Simulation summary

Calculations on GaAs:Cd (F-43m, N_Cd = 3.4×10²⁰ cm⁻³, 1.56% of Ga sites) (periodic array of neutral dopants, at the undoped r2SCAN lattice, no spin-orbit coupling) with LAK on r2SCAN geometries (remark: not checked against measurements) yield a dopant scattering potential for holes (rms matrix element times cell volume, between states 0.48 Å⁻¹ apart and 0.20 eV from the band edge) of 61 eV Å³.

Calculations on a regular Si atom (as a self-trapping site) near the interface of monoclinic HfO2(001) on amorphous SiO2 (0.6 Å into the amorphous SiO2 from interface 1, at a site bonded to 4 O) with r2SCAN (remark: one site in one model; includes a wider rearrangement of the stack; the same calculation in HSE06 missed its lab check) yield a transition level above valence band of monoclinic HfO2 (0/-2) of 4.39 eV.

Calculations on CH3CH2CH3 adsorbed on Al-terminated Al3Ti(110) with rev-vdW-DF2 yield a zero-point energy change on adsorption of 0.01 eV, a net Bader charge on the adsorbate of -0.06 e, a work function change on adsorption (one adsorbate per 1.4 nm²) of -0.06 eV and a highest harmonic wavenumber of the adsorbate of 2996 cm-1.

Calculations on Ta-site Re in amorphous Ta2N (mean over sites) with PBEsol on r2SCAN geometries (remark: not checked against measurements; a learned potential made the glass) yield a substitution energy (against bulk Re and bulk Ta) of 1.37 eV.

With r2SCAN (VASP), we obtain for B on Ga's site at the intrinsic stacking fault on (111) in GaP (F-43m) (charge 0) a Bader charge of B (on the site nearest the fault plane) of 0.5 e, a shortest B-P distance (on the site nearest the fault plane) of 2.069 Å, a displacement of B off its site (on the site nearest the fault plane) of 0.01 Å, a Bader charge of B (far from the fault) of 0.5 e, a shortest B-P distance (far from the fault) of 2.068 Å and a displacement of B off its site (far from the fault) of 0.00 Å.

Calculations on the first transition state in the aqueous oxidation of the Ge-Te bond of GeH2(OH)-TeGeH3 (a cluster model of GeTe) by Br2 (3 further explicit waters, etchant at 1 mol/L, multistep oxidation; at this point: Te-Br forms) with B3LYP-D4/C-PCM yield a Ge-Te distance (bond to the leaving group) of 2.580 Å and a magnitude of the imaginary frequency of 46 cm-1.

With PBE0-D3(BJ)//ωB97X-D3(BJ), we obtain for the gas-phase ion-pair formation e⁻ + HfF4(NHMe2) → HfF4⁻ + HNMe2⁺ + e⁻ (remark: not checked against measurements) a thermochemical threshold energy at 0 K of 8.77 eV.

With PBEsol ΔSCF on r2SCAN+rVV10 geometries, we obtain for a W atom (bonded to 5 Cl, and to O of the surface) of intact adsorbed WCl5 on Ir(111), with a quarter layer of O in fcc hollows (2×2) (coverage 0.98 per nm²) (remark: its lab check passed, but had no case like this; its calibration, in a metal, may not carry over; a bond of the surface opens; less sure for a transition metal in a compound) a core-level W 4f7/2 binding energy (from the Fermi level, calibrated to one measured line) of 33.07 eV.